Bi$_{3}$SbTe$_{6}$ in R-3m, Mn at an interstitial site, alloy with an ordered atomic arrangement by HSE06 (remark: this charge state isn't settled) → distance from the Mn atom to its nearest neighbour, Te (charge +2) 2.89 Å